First-principles data

| crystal | symmetry | case | method | remark | result |
|---|---|---|---|---|---|
| the reaction C2H6* → 2 CH3* on Si-terminated MnP-type RhSi(011) (axes b < a < c) | - | - | harmonic transition-state theory on rev-vdW-DF2 | this method missed its lab check on barriers | 200 °C forward rate constant, log10(k/s⁻¹) -10.2; 300 °C forward rate constant, log10(k/s⁻¹) -6.2; 400 °C forward rate constant, log10(k/s⁻¹) -3.3; log10(k_rev/s⁻¹) at 300 °C, per site at unit coverages -13.1; log10 of the probability of reaction per surface impingement from the gas at 300 °C -18.0 |
| reaction Al(CH3CH(CH2)CH3)2(N(CH3)2)* → Al(CH3CH(CH2)CH3)2* + N(CH3)2* on Al-terminated Al3Ta(110) | - | - | optB88-vdW//rev-vdW-DF2 | this method puts whole depositions too far uphill | reaction energy with each species adsorbed separately 0.23 eV |
| gas-phase reaction Al(CH3CH2CH2CH2)(CH3)2 → Al(C2H5)(CH3)2 + C2H4 | - | - | r2SCAN+rVV10//PBE0-D3(BJ) | the same calculation in ωB97M-V missed its lab check on main-group barriers | Eyring activation enthalpy at 298 K (single step) 142.0 kJ/mol |
| argon–tantalum neutral-atom pair in isolation | - | lowest state found, referenced to the free atoms | scalar-relativistic CCSD(T) | not checked against measurements; lacks spin-orbit coupling, which matters here | E_int at R = 1.6 Å 13.69 eV; E_int at R = 1.8 Å 6.351 eV; E_int at R = 2 Å 2.870 eV; E_int at R = 2.2 Å 1.332 eV; E_int at R = 2.4 Å 0.677 eV; E_int at R = 2.6 Å 0.388 eV |
| anatase TiO2 | - | (101) film at -2% biaxial strain, space group C2/m, the ideal anatase cell's axes | GGA-PBEsol | not checked against measurements | a 3.815 Å; b-axis length 3.694 Å; cell length c 9.463 Å; V per formula unit 33.31 Å^3; max. cell-angle deviation from 90° 2.2 deg |
| amorphous phase of In-Ga-Zn-O with 3:1:2 cation stoichiometry | - | Zn atom (bonded to 4 O; 3.57 Å from the defect) at an O vacancy (charge +2; the missing O was bonded to 2 In and 2 Zn; nearest metals Zn at 1.9 Å, In at 2.2 Å, In at 2.3 Å, Zn at 2.5 Å and In at 3.6 Å) | r²SCAN | such values missed their lab check; a learned potential made the glass | zinc-67 quadrupolar coupling C_Q -18.7 MHz; asymmetry parameter of the nuclear quadrupole interaction 0.54 |
| dimerized (100) surface of Si0.5Ge0.5 with (2×1) periodicity and one hydrogen atom adsorbed on each dimer atom | - | C atom (in C7H7O; bonded to 2 H, O and C) of reacted benzaldehyde (turned into C7H7O (with H from the slab, on Si)), θ = 0.82 nm⁻² | HSE06 ΔSCF on r2SCAN+rVV10 geometries | not checked against measurements; one random arrangement of the alloy; other products may be lower | core-level C 1s binding-energy shift (relative to C bonded to H, O and C in gaseous benzaldehyde) -2.10 eV |
| a free-standing (-111) film of 6 cation layers cut from monoclinic (P21/c) HfO2 | - | bare, doped with 2 Al for Hf and 1 O vacancy per 44 Å² cell, dopants in the outermost cation layer | one-shot HSE06 on r2SCAN+rVV10 orbitals and geometries | the same calculation in r2SCAN+rVV10 missed its lab check | E(Al in the given layer) − E(Al at the film center) -0.643 eV per Al |
| RuSi | Pm-3m | Ge on Si's site | GGA-PBEsol | not checked against measurements | formation energy relative to the most stable Ge site in the extreme Ru-rich limit, where a native defect has zero formation energy 0.00 eV; formation energy relative to the most stable Ge site in the extreme Si-rich limit, where a native defect has zero formation energy 0.00 eV; E_f − E_f,min for Ge sites at mid-range chemical potentials 0.00 eV |
| gas-phase dissociative ionization e⁻ + Mo(acac) → Mo⁺ + acac + 2 e⁻ | - | acac: acetylacetonato | ωB97M-V//ωB97X-D3(BJ) | not checked against measurements; a ground state's spin is unsure | thermochemical reaction threshold ΔE(0 K) 10.05 eV |
| aqueous-phase Ge-O bond scission by H3PO4 in the SiGe oxide model cluster Ge(OH)3-OSi(OH)3 | - | 3 additional explicit H₂O, etchant at 1 mol L⁻¹, associative reaction path | B3LYP-D4/C-PCM | this method missed its lab check | free energy difference at 25 °C between the two points that fix the ωB97M-V barrier (upper minus lower) 23.1 kJ/mol |
| amorphous phase of In-Ga-Zn-O with 10:1:1 cation stoichiometry | - | O atom (bonded to 3 In at 2.04 to 2.16 Å), pristine, quenched model 3 | LAK on r2SCAN geometries | such values missed their lab check; a learned potential made the glass | ¹⁷O quadrupole coupling C_Q (eQV_zz/h) 4.09 MHz |
| a vacancy of O in free-standing monolayer SnO | - | - | r2SCAN+rVV10+SOC | such values missed their lab check | charge-state transition level (+1/0) referenced to the VBM 1.19 eV; charge-state transition level (+1/0) under the CBM 2.22 eV; vacuum-referenced (+1/0) charge transition level -4.67 eV; charge-state transition level (0/−1) referenced to the VBM 2.96 eV; charge-state transition level (0/−1) under the CBM 0.45 eV; vacuum-referenced (0/-1) charge transition level -2.90 eV |
| wz-AlN:Sr,Zr with 8.33% Sr and 8.33% Zr as percentages of all cation sites | - | fully relaxed, single Al40Sr4Zr4N48 SQS, single domain | r2SCAN+rVV10 | this method missed its lab check | d33 7.4 pm/V; d31 -3.2 pm/V; d15 -4.3 pm/V; thin-film piezoelectric coefficient d33,f along c, substrate-clamped 5.02 pm/V |
| amorphous phase of In-Ga-Zn-O with 2:3:1 cation stoichiometry | - | O atom (bonded to 1 In, 1 Ga and 1 Zn at 1.80 to 2.14 Å), pristine, quenched model 2 | r²SCAN | such values missed their lab check; a learned potential made the glass | ¹⁷O quadrupole coupling C_Q (eQV_zz/h) 4.82 MHz; asymmetry parameter of the nuclear quadrupole interaction 0.80 |
| Pt(CH2)(CH3)* → Pt(CH3)* + CH2* on Si-terminated PtSi(011) (b < a < c) | - | - | optB88-vdW//rev-vdW-DF2 | the same calculation in rev-vdW-DF2 missed its lab check | activation energy (Ea) relative to the adsorbed reactant state 0.46 eV |
| bare Ru(0001) surface | - | band of the bend of CH bonded to two C and Ru (mixed with the C-C stretch of CH bonded to two C and Ru; the highest in wavenumber of 7 such; one mode per cell) at the reacting site after the step aniline → NHPh* + H* (aniline dissociates at a bond to H), 1.0 nm² surface cell | r2SCAN+rVV10 | the product may have lower forms | relative contribution of the named vibration to the band 59 % |
| bare α-Al2O3(0001) | - | recoil ejection of O from the surface, kick 25° from the outward normal at a random open azimuth to the O atom, which has 3 O-Al bonds to the surface and lies 0.14 Å below the highest atom, 1.37 nm² cell at 0 K | HSE06 on r2SCAN geometries | not checked against measurements | neutral O removal energy at frozen geometry 8.97 eV |
| hydroxylated (0001) surface of α-quartz SiO2 with 9.7 geminal Si-OH groups per nm² | - | etch step (*O)Si(OH)3 + H3PO4(g) → *OH + Si(OH)3(OPO(OH)2)(g) (H3PO4 breaking the last Si-O back bond; once the site has reacted with 1 H2O), cell area 1.44 nm² | r2SCAN+rVV10 | - | barrier ZPE correction (referenced to the adsorbed initial state) -0.05 eV; ZPE correction to the transition-state energy relative to the separated reactants 0.02 eV; ΔZPE_ads (before reaction) 0.07 eV; vibrational zero-point energy of the separated products relative to that of the separated reactants 0.01 eV |
| amorphous ternary oxide containing indium and gallium in a mole ratio of 2 to 1 | - | O atom (neighbours Ga at 2.02 Å (which has 5 O), In at 2.05 Å (4 O), In at 2.10 Å (5 O); 2.67 Å from the defect) at an O vacancy (charge +1; the missing O was bonded to 4 In; nearest metals In at 1.9 Å, In at 2.1 Å, In at 2.3 Å, In at 2.5 Å and Ga at 3.4 Å) | LAK on r2SCAN geometries | a learned potential made the glass; it may ionize in a larger cell; this form is never the stable one in HSE06 | s-orbital spin population in the atom's PAW sphere 0.007 electrons; l = 1 projected spin population in the atom's PAW augmentation sphere 0.071 electrons |
| a-MoO3 surface (4.1 OH nm⁻²) representing the native oxide of molybdenum | - | reaction O-H* + MoCl5 → O-MoCl4* + HCl at a full inhibitor layer of ethanol (bound by EtOH + OH* → C2H5O* + H2O; 3.4 per nm²), less one molecule per cell,, surface cell area 1.46 nm² | optB88-vdW//r2SCAN+rVV10 | not checked against measurements; a structure isn't fully relaxed; from a constrained structure, not a true saddle; its electronic state is in doubt; one patch of a glass that a learned potential made; the top may be a constrained point on the way into the layer | energy of the transition state with respect to the separated reactants -1.12 eV; activation energy from the adsorbed state 0.45 eV; shift of the transition-state energy by the inhibitor, inhibited less uninhibited surface, each at its best site -0.68 eV |
| amorphous-phase InGaZnO4 | - | O atom (neighbours Ga at 2.05 Å (which has 6 O), Zn at 2.05 Å (5 O), Ga at 2.09 Å (4 O), In at 2.15 Å (5 O); 2.85 Å from the defect) at an O vacancy (charge 0; the missing O was bonded to 2 Ga and 1 Zn; nearest metals Ga at 1.6 Å, Zn at 1.6 Å, Ga at 1.7 Å, Zn at 3.1 Å and In at 3.3 Å), 1 eV line broadening, absolute energy scale set by the measured peak of ZnO | r2SCAN with half a core hole | such values missed their lab check; a learned potential made the glass | O K-edge onset energy (σ = 0.25 Mb) 531.19 eV; O K-edge XAS centroid (528–548 eV) 538.72 eV; energy position of peak 1 of 4 in the O K-edge X-ray absorption near-edge structure 534.9 eV; energy of the 2nd of 4 maxima in the oxygen K-edge X-ray absorption spectrum 539.0 eV; energy of the 3rd of 4 peaks in the O K-edge XAS spectrum 541.0 eV; E_peak (O K-edge XAS, peak 4 of 4) 544.9 eV |
| bare W(110) | - | reaction [C4H10O3P]H* + Ru(EtCp)2 → [C4H10O3P]Ru(EtCp)* + EtCpH (Ru(EtCp)2 = bis(ethylcyclopentadienyl)ruthenium) at a full inhibitor layer of butylphosphonic acid (bound by BuPO3H2 → PC4H10O3* + ½ H2; 5.4 per nm²), 1.48 nm² cell | rev-vdW-DF2//r2SCAN+rVV10 | not checked against measurements; from a constrained structure, not a true saddle | energy of the transition state with respect to the separated reactants 6.84 eV; activation energy from the adsorbed state 7.34 eV |
| gaseous Si(GeH3)F3⁻ | - | doublet, anion of: trifluoro(germyl)silane | ωB97X-D3(BJ) | - | Si–Ge distance 2.526 Å; shortest distance from the central silicon atom to a ligand fluorine atom 1.640 Å; maximum centre-to-ligand Si–F distance 1.663 Å; min ∠F-Si-F 97 deg; largest ∠F–Si–F 103 deg; narrowest F–Si–Ge angle 98 deg |
| aqueous cleavage of the Si-B bond of Si(OH)3-BH3⁻ (a cluster model of boron-doped silicon) by HF2⁻ | - | 1 M etchant, +3 explicit H2O, direct reaction, no adduct formed | DLPNO-CCSD(T)/CBS//B3LYP-D4 plus ωB97M-V/SMD solvation | this method missed its lab check; the change with temperature is unreliable; continuum solvation is poor at so high a charge | log10 of the reaction rate per bond in 1/s from the Eyring equation at 80 °C with 1 M etchant -5.2 |
| GeAsSe | Pnna, no. 52 | nitrogen-on-selenium substitution (N_Se) | r2SCAN+rVV10 with HSE06 band edges | this method missed its lab check | charge-state transition level (+1/0) referenced to the VBM 0.39 eV; charge-state transition level (+1/0) under the CBM 1.88 eV; charge-state transition level (0/−1) referenced to the VBM 0.77 eV; charge-state transition level (0/−1) under the CBM 1.50 eV |
| aqueous reaction CH3C(O)OOH + H14OSi9 (SMILES O[Si]12[SiH2][SiH]3[SiH2][SiH]([SiH2][SiH]1[SiH2]3)[SiH2]2) → CH3COOH + H14O2Si9 (SMILES O[Si]12O[SiH2][SiH]3[SiH2][SiH]([SiH2][SiH]1[SiH2]3)[SiH2]2) | - | in pure water, 1 M undissociated molecules, continuum solvation only | PBE0-D3(BJ)/SMD//B3LYP-D4 | checked against only a few measurements | ΔrG(25 °C) -482.7 kJ/mol |
| wet-chemical oxidation of the silicon–germanium bond in SiH(GeH3)(OH)–GeH3 (SiGe cluster model) by aqueous peracetic acid | - | 3 extra explicit H2O, [etchant] = 1 M, multistep oxidation pathway | ωB97M-V/SMD//B3LYP-D4 | this method missed its lab check | electronic energy change from the isolated reactants to the product complex -509.2 kJ/mol |
| CuAu-type InGaAs2 | - | indium-on-arsenic antisite (In_As), total magnetic moment 1 μB for q = +1 and 0 μB for q = 0 | HISS | such values missed their lab check | vertical PL energy, conduction band electron captured by the defect at q = +1 0.35 eV; vertical photoionization energy for electron emission from charge state 0 0.88 eV; vertical emission energy for radiative hole capture at charge state 0 0.07 eV; vertical valence-band-to-defect transition energy, initial charge +1 0.59 eV |
| electron-attachment-induced dissociation of gaseous TiF4(py) into TiF3(py) and a free F⁻ ion | - | py: pyridine | r2SCAN-D4//ωB97X-D3(BJ) | not checked against measurements | thermochemical reaction threshold ΔE(0 K) 2.34 eV |
| gas-phase ion-pair formation e⁻ + SiMe3(CH2Ph) → SiMe2(CH2Ph)⁺ (rearranged) + CH3⁻ + e⁻ | - | - | r2SCAN-D4//ωB97X-D3(BJ) | not checked against measurements | thermochemical reaction threshold ΔE(0 K) 9.60 eV |
| Si dangling-bond center (•Si≡N3) with its Si replaced by Al near the interface between SiO2 and the underlying Si3N4 | - | a-Si3N4 side of interface 1, d = 2.0 Å | HSE06 | one site in one model; this method missed its lab check | ε(0/-1) − E_VBM, a-Si3N4 3.20 eV |